We ran r²SCAN on AgSbSe₂ in No. 123 (-0.75% axial strain in the [110] direction) and found that its N(E) within ~0.2 eV of EF is 0.272 states/eV per atom, its average vF is 3.970 10⁵ m/s, its strain energy is 0.488 meV/atom and its uniaxial normal stress (compression negative) is -0.802 GPa. When Tm₆Ni₁₃Cu₄ in No. 229 is calculated with GGA-PBE, the volume is 14.9 A^3/atom. When CdSnSi₂O₇ in No. 5 is calculated with MACE-MPA-0 (machine-learned potential), the incompressibility is 146 GPa. When Pb₂HfTiS₆ in No. 25 is calculated with GGA-PBEsol (remark: doubtful), the effective mass of electrons is 0.65 m0.